Calculated properties

Bi2La4Te [I4/mmm, #139] by DFT-PBEsol -> formation enthalpy -1.1 eV/atom
SnPb4S5 [I4/mmm, #139] by r²SCANh -> formation enthalpy -0.6 eV/atom
Ta3Ti5Ba3LiO21 [Cmc21, #36] by DFT (r2SCAN) -> formation enthalpy -3.3 eV/atom
hexagonal GaYO3 [P63cm, #185] by DFT (r2SCAN) -> formation enthalpy -3.0 eV/atom